DFT results

Calculations on LaAlS3 in Pnma with r2SCAN+rVV10 yield a cell volume per atom of 20 A^3/atom.